ordered NbAs0.5P0.5(010) surface (Pc, monoclinic), 4.8 Å thick
functional: DFT (PBE)
remark: doubtful: it includes the strain energy of another functional's geometry
E_surf: 1.6 J/m²

Na2LiSn(10-10) surface (P6_3/mmc, hexagonal), 8.7 Å thick
functional: DFT-LDA
E_surf: 0.7 J/m²

orthorhombic TiNiSi (Pnma), (100) surface, 6.2 Å film
functional: DFT (PBE)
E_surf: 2.6 J/m²

ordered Mo0.5W0.5Se2 (P-6m2, hexagonal), neutral W monovacancy, simulation box of 24 atoms
functional: PBE+D3(BJ)
average nearest-neighbor outward relaxation at the defect site: -0.036 Å
maximum change in position of a host atom: 0.054 Å

NbWTe4 (Pmn21), sheet, 1 layer
functional: PBE+D3(BJ)
energy of cleavage: 0.6 J/m²

HfWO4 (Pmmm, orthorhombic)
functional: WC
average DOS within approximately ±0.4 eV of the Fermi level: 0.494 states/eV per atom

Be2CdZnSe4 (Cm, monoclinic)
functional: PET-OMat-S (machine-learned potential)
formation energy from the elements: -0.7 eV/atom

CoAuSi2 (Pmn21)
functional: r²SCAN+rVV10
computed bandgap energy: 0.0 eV

alpha-cristobalite silica(001) surface, 5.3 Å thick
functional: DFT (PBEsol)
mean nearest-neighbour (NN) spacing: 1.571 Å
slab thickness between the outermost nuclei: 3.891 Å
shortest interatomic distance: 1.523 Å

GaS (gallium(II) sulfide) (R3m, rhombohedral), 2D sheet, layer count 3
functional: PBE+D3(BJ)
mean nearest-neighbour (NN) spacing: 2.341 Å
thickness excluding van der Waals radii: 19.98 Å
average spacing between neighboring layers: 7.673 Å

TaSnSe4 (P-3m1), neutral F interstitial, 24-atom cell
functional: PBE+D3(BJ)
average DOS within approximately ±0.4 eV of the Fermi level: 0.286 states/eV per atom

AuCd (R-3m, rhombohedral)
functional: optB88-vdW
average DOS within approximately ±0.2 eV of the Fermi level: 0.301 states/eV per atom
mean carrier speed at the Fermi energy: 12.18 10⁵ m/s

Ti2MoAl (Fm-3m)
functional: DFT (PBEsol)
average DOS within approximately ±0.2 eV of the Fermi level: 0.703 states/eV per atom
mean carrier speed at the Fermi energy: 3.185 10⁵ m/s

ZrNb3C4 (R-3m, rhombohedral), Ti-on-Zr substitution, substitution level 1/4
functional: r2SCAN meta-GGA
energy of substitution: 0.2 eV

ordered In0.8Ga0.2P (Cm, monoclinic), Pb-on-In substitution (site 4 of 4), substitution level 1/12
functional: optB88-vdW
remark: doubtful
net μ_spin per cell: 0.284 μB
maximum spin magnetic moment on a single atom: 0.055 μB

alpha-NaFeO2-type potassium bismuth sulfide, neutral Bi monovacancy, simulation box of 28 atoms
functional: DFT (PBE)
average nearest-neighbor outward relaxation at the defect site: 0.220 Å
maximum change in position of a host atom: 0.253 Å